{"compound": "amorphous indium gallium oxide with an atomic In:Ga ratio of 2:1", "system": "O atom (bonded to 4 In; 3.55 Å from the defect) at interstitial H (charge +1; as a hydroxyl; nearest metals In at 2.6 Å, In at 2.6 Å, In at 2.9 Å, In at 3.2 Å and Ga at 3.4 Å)", "method": "HSE06 on r2SCAN geometries", "remark": "such values missed their lab check; a learned potential made the glass", "¹⁷O quadrupolar coupling constant C_Q [MHz]": -2.30}
{"compound": "Br⁻ formation from gaseous BBrI by electron-induced ion-pair dissociation, leaving BI⁺", "method": "ωB97M-V//ωB97X-D3(BJ)", "remark": "not checked against measurements", "E_th (thermochemical, 0 K) [eV]": 8.86}
{"compound": "gaseous TaClBr⁻", "system": "triplet, anion of: bromochlorotantalum", "method": "ωB97X-D3(BJ)", "remark": "a ground state's spin is unsure", "stockholder (Hirshfeld) charge on Ta [e]": -0.33, "stockholder (Hirshfeld) charge on Cl [e]": -0.33, "stockholder (Hirshfeld) charge on Br [e]": -0.34, "spin population (Hirshfeld) of the tantalum atom": 1.97, "spin population (Hirshfeld) of the chlorine atom": 0.02, "spin population (Hirshfeld) of the bromine atom": 0.02}
{"compound": "an isolated pair of neutral Ne and Te atoms", "system": "lowest electronic state found, relative to the separate atoms", "method": "scalar-relativistic LDA", "remark": "not checked against measurements", "interaction energy at a separation of 0.5 Å [eV]": 1006.0, "interaction energy at a separation of 0.6 Å [eV]": 574.8, "interaction energy at a separation of 0.7 Å [eV]": 352.6, "interaction energy at a separation of 0.8 Å [eV]": 223.9, "interaction energy at a separation of 0.9 Å [eV]": 140.1, "interaction energy at a separation of 1 Å [eV]": 86.58}
{"compound": "gaseous Ge(dmamp)⁻", "system": "triplet, rearranged, anion of: (1-dimethylamino-2-methyl-2-propoxo)germanium", "method": "ωB97X-D3(BJ)", "stockholder (Hirshfeld) charge on Ge [e]": -0.50, "spin population (Hirshfeld) of the germanium atom": 1.75}
{"compound": "diamond cubic elemental silicon", "system": "Be_Si, in the q = -2 charge state", "method": "r2SCAN meta-GGA", "on-site IFC of Be (isotropic) [eV/Å²]": 9.6}
{"compound": "otherwise H-passivated Si(001)-2×1 surface", "system": "reaction SiH3CH3(g) → SiH3* + CH3* (dissociative adsorption; SiH3 goes to the Ge atom and CH3 to the Si atom) at the two atoms of one dimer (bare Si and bare Ge), 2.36 nm² simulation cell", "method": "ωB97M-V//r2SCAN+rVV10", "remark": "r2SCAN+rVV10 missed its lab check on barriers", "activation barrier relative to the adsorbed state [eV]": 1.43, "relative energy of the transition state (zero = separated reactants) [eV]": 0.80, "activation energy for the back reaction [eV]": 3.11, "maximum uphill energy along the reaction pathway, from any state to any later one [eV]": 1.43}
{"compound": "gaseous B(PH3)", "system": "name: (phosphine)boron", "method": "CCSD(T)//ωB97X-D3(BJ)", "remark": "not checked against measurements; spin-contaminated", "anion VDE [eV]": 1.06}
{"compound": "the gas-phase reaction SiH2(NMe2)2 → SiH(NMe2) + HNMe2", "method": "ωB97M-V//PBE0-D3(BJ)", "remark": "not checked against measurements", "one-step enthalpic barrier at 298 K [kJ/mol]": 283.4, "Gibbs free energy of activation at 298 K and 1 bar (one step) [kJ/mol]": 282, "Gibbs free energy of activation at 500 K and 1 bar (one step) [kJ/mol]": 281, "Gibbs free energy of activation at 700 K and 1 bar (one step) [kJ/mol]": 281}
{"compound": "gaseous AlF(C2H5)2", "method": "r2SCAN+rVV10", "energy of dimerization per dimer, negative for a bound dimer [eV]": -2.04}
{"compound": "an isolated pair of neutral S and Ar atoms", "system": "lowest electronic state found, spin-unrestricted", "method": "scalar-relativistic CCSD(T)", "remark": "less sure, as one determinant describes the pair poorly; unlike r2SCAN's", "2M_S at R = 0.15 Å": 0.00, "2M_S at R = 0.2 Å": 0.00, "2M_S at R = 0.25 Å": 0.00}
{"compound": "polar Pca2₁ phase of Hf0.75Zr0.25O2 with 6.25 cat.% Ga and compensating vacancies on 1.56% of O sites", "system": "fully relaxed, one Hf23Zr7Ga2O63 special quasirandom structure (SQS), single-domain, x_1 along the long axis and x_3 along P, with P referenced to fluorite", "method": "HSE06 hybrid DFT", "remark": "not checked against measurements", "piezoelectric strain constant d33 [pm/V]": -1.2, "piezoelectric strain constant d31 [pm/V]": -5.8, "piezoelectric strain constant d32 [pm/V]": -1.9, "piezoelectric strain constant d15 [pm/V]": -6.1, "piezoelectric strain constant d24 [pm/V]": 8.6, "film piezoelectric modulus d33,f under substrate clamping, along c [pm/V]": -3.07}
{"compound": "one antimony atom incorporated on the aluminum sublattice of Al3Sc at 2.5 Å below the Al/Sc-terminated (111) face", "method": "rev-vdW-DF2", "Sb height above the topmost atoms of the clean surface [Å]": -2.46, "Sb off-centering distance [Å]": 0.05, "shortest Sb–Sc distance [Å]": 2.83, "shortest Sb–Al distance [Å]": 2.94, "partial charge on Sb from Bader analysis [e]": -1.30, "maximum host-atom displacement [Å]": 0.22}
{"compound": "clean Pt(111)", "system": "one impact of a neutral 6.8 eV Xe atom, at peak projectile force in an impact at 30° to the surface normal on a slab at 0 K, incoming line at perpendicular distances of 1.27 and 1.59 Å from two uppermost Pt atoms", "method": "r2SCAN meta-GGA", "remark": "not checked against measurements; one trajectory, not a mean", "system potential energy measured from that of the unperturbed target and the free projectile [eV]": 3.49}
{"compound": "the gas-phase reaction Mn2(CO)10 → 2 Mn(CO)5", "method": "a collision-limit estimate on CCSD(T)//PBE0-D3(BJ)", "remark": "not checked against measurements; a large T1 diagnostic; the dimer is a loose pair", "log10 of an upper bound on the high-pressure rate constant in s⁻¹ at 200 °C": -1.2, "log10 of an upper bound on the high-pressure rate constant in s⁻¹ at 300 °C": 2.7, "log10 of an upper bound on the high-pressure rate constant in s⁻¹ at 400 °C": 5.4}
{"compound": "tetragonal (P42/nmc) Hf0.5Zr0.5O2 with Ca on 6.25% of the cation sites and compensating vacancies on 3.12% of the O sites", "system": "clamped to the polar phase's (111) plane at +2% biaxial strain, in its own lowest orientation, one quasi-random Hf15Zr15Ca2O62 cell", "method": "r2SCAN+rVV10", "remark": "not checked against measurements; the tetragonal cell is distorted, and is tetragonal only on average", "one third of the trace of the optical dielectric tensor": 4.76}
{"compound": "HCl(a) → Cl(a) + H(a) dissociation step on the Si-terminated (112) facet of tetragonal WSi2", "method": "r2SCAN+rVV10//rev-vdW-DF2", "remark": "not checked against measurements", "Δ_rE for separately adsorbed species [eV]": -2.06}
{"compound": "reactant complex of the gas-phase oxidative addition MoCp(CO)(NO) + CH3OH → MoH(CH3O)Cp(CO)(NO)", "system": "in the singlet electronic state", "method": "r2SCAN-D4//ωB97X-D3(BJ) (ωB97X-V for some structures)", "remark": "not checked against measurements", "H − H(separated reactants) at 298 K [kJ/mol]": -108.3}
{"compound": "amorphous Al2O3 surface bearing 7.2 OH groups per nm²", "system": "reaction O-H* + MoF6 → O-MoF5* + HF at a full inhibitor layer of ethanol (bound by EtOH + OH* → C2H5O* + H2O; 5.4 per nm²), less one molecule per cell,, 1.11 nm² periodic slab model", "method": "r2SCAN+rVV10", "remark": "one patch of a glass that a learned potential made; the slab has a lower form", "d(H–F) of the reacting pair at the TS [Å]": 1.13, "d(Mo–O) of the reacting pair at the TS [Å]": 2.05, "d(O–H) of the reacting pair at the TS [Å]": 1.21, "d(Mo–F) of the reacting pair at the TS [Å]": 2.30}
{"compound": "an isolated pair of neutral N and Nb atoms", "system": "lowest electronic state found, the interaction energy over the bare nuclei's repulsion", "method": "scalar-relativistic r2SCAN", "remark": "not checked against measurements", "V(r)/[Z₁Z₂e²/(4πε₀r)] at a separation of 1 Å": 0.00794, "V(r)/[Z₁Z₂e²/(4πε₀r)] at a separation of 1.1 Å": 0.00422, "V(r)/[Z₁Z₂e²/(4πε₀r)] at a separation of 1.2 Å": 0.00169, "V(r)/[Z₁Z₂e²/(4πε₀r)] at a separation of 1.3 Å": -2.24e-05, "V(r)/[Z₁Z₂e²/(4πε₀r)] at a separation of 1.4 Å": -0.00117, "V(r)/[Z₁Z₂e²/(4πε₀r)] at a separation of 1.5 Å": -0.00188}
{"compound": "hydrogen interstitial (H_i) in a-In-Sn-Zn-O with In:Sn:Zn = 3:1:2", "system": "defect charge -1, In–H bond of 1.81 Å, H to nearest O 2.62 Å", "method": "r2SCAN meta-GGA", "remark": "a learned potential made the glass; this method's wavenumbers just missed their lab check", "largest harmonic wavenumber of the hydrogen vibrations [cm⁻¹]": 1481, "Q_B(H) [e]": -0.44}
{"compound": "reaction Ru(acac)* + H* → Ru* + Hacac* on Ru(0001)", "system": "Hacac: acetylacetone (enol), acac: acetylacetonate", "method": "rev-vdW-DF2", "remark": "this method missed its lab check", "E_a relative to separately adsorbed reactants [eV]": 1.75}
{"compound": "gas-phase reaction BH2(OEt) → BH2(OH) + C2H4", "method": "ωB97M-V//PBE0-D3(BJ)", "remark": "not checked against measurements", "298 K reaction enthalpy [kJ/mol]": 64.0, "Gibbs free energy change of the reaction at 298 K and 1 bar [kJ/mol]": 20, "Gibbs free energy change of the reaction at 500 K and 1 bar [kJ/mol]": -10, "Gibbs free energy change of the reaction at 700 K and 1 bar [kJ/mol]": -40}
{"compound": "tetragonal P42/nmc HfO2 co-doped with Al on 6.25% of cation sites and F on 3.12% of anion sites", "system": "relaxed lattice parameters and positions (zero stress), one Hf30Al2O62F2 SQS, no configurational averaging", "method": "DFT (PBEsol)", "remark": "not checked against measurements", "shortest pseudocubic lattice parameter [Å]": 5.032, "intermediate pseudocubic lattice parameter [Å]": 5.041, "longest edge of the pseudocubic cell [Å]": 5.179}
{"compound": "CH3N(CH2)CHC(CH2)O(ads) → CH2N(CH2)CHC(CH2)O(ads) + H(ads) on the Cu(111) surface", "method": "rev-vdW-DF2", "remark": "this method missed its lab check", "forward activation barrier from the adsorbed reactant [eV]": 1.04}
{"compound": "TiSi2", "space_group": "Cmcm", "system": "free-standing 0.55 nm diameter [001] nanowire, 6 atoms per repeat, as Ti2Si4, 300 K, current along the wire", "method": "RPBE on rescaled r2SCAN geometries", "remark": "not checked against measurements", "ballistic Landauer conductance [G₀]": 2.49, "ballistic Landauer conductance per cross-sectional area G/A [×10¹⁵ S/m²]": 0.793, "ballistic conductance per area normalized to the bulk value": 2.17, "conductivity ratio σ/σ_bulk assuming equal, constant relaxation times": 1.90, "majority-spin fraction of the ballistic conductance [%]": 80}
{"compound": "zinc blende GaN doped with 16.7% La on the cation sites", "system": "relaxed lattice parameters and positions (zero stress), one Ga40La8N48 SQS, no configurational averaging", "method": "DFT (PBEsol)", "remark": "not checked against measurements", "a [Å]": 4.662}
{"compound": "methylated amorphous SiO2 (a model of SiOCH), with 2.8 Si-CH3 and 1.4 OH per nm²", "system": "reaction [C4H7O2]* + Ru(tmm)(CO)3 → [C4H7O2]Ru(tmm)(CO)2* + CO (Ru(tmm)(CO)3 = tricarbonyl(trimethylenemethane)ruthenium) at a full inhibitor layer of butanoic acid (bound by nPrCOOH + OH* → C4H7O2* + H2O; 0.7 per nm²), 1.45 nm² cell", "method": "optB88-vdW//r2SCAN+rVV10", "remark": "not checked against measurements; an unconfirmed saddle; one patch of a glass that a learned potential made; the slab may have a lower form", "ΔE_TS (vs. separated reactants) [eV]": 1.17, "activation energy from the adsorbed state [eV]": 1.90}
{"compound": "pair of neutral C and Fe atoms in vacuum", "system": "lowest electronic state identified", "method": "scalar-relativistic r2SCAN", "highest occupied orbital eigenvalue ε_H at 1.4 Å [eV]": -4.94}
{"compound": "CuAu-I ordered InGaAs2", "space_group": "P-4m2", "system": "Zr on Ga's site, In and Ga in alternate (001) planes (the real alloy is mostly random), charge +1, atom: As with 1 Ga at 2.49 Å, 1 Zr at 2.60 Å and 2 In at 2.66 Å, 2.6 Å from the defect", "method": "HSE06 ΔSCF on r2SCAN geometries", "remark": "such values missed their lab check; one k-point can split like atoms by about 0.3 eV", "ΔE_B(As 3d) relative to the perfect crystal [eV]": 0.12}
{"compound": "P-4m2 Si3Ge doped with 1.5×10²¹ cm⁻³ Bi (4.17% of the Si sites)", "system": "ordered alloy, periodic array of neutral dopants, site beside 2 Si and 2 Ge, at the undoped r2SCAN lattice, site symmetry mm2, no spin-orbit coupling", "method": "LAK on r2SCAN geometries", "remark": "not checked against measurements; another form is close in energy, and other methods may prefer it", "band velocity at E_F normalised to the undoped value after correction for band folding by the dopant array": 0.97, "band-unfolding weight on the Fermi surface [%]": 81, "Bi character of the band at the Fermi surface [%]": 10, "pre-doping band weight on the replaced atom at E_F [%]": 3.0}
{"compound": "monoclinic HfO2(010) between W(110) electrodes", "system": "W atom (bonded to 1 O at 2.38 Å, 10 W at 2.67 to 3.18 Å and 1 Hf at 3.23 Å; in the electrode's outer plane) in a stack", "method": "r2SCAN ΔSCF", "remark": "atoms' shifts narrowly missed their lab check; one small model of the interface", "W 4f7/2 core-level binding energy referenced to E_F and calibrated against one experimental peak [eV]": 30.82, "ΔBE (W 4f, vs. electrode-interior mean) [eV]": -0.21}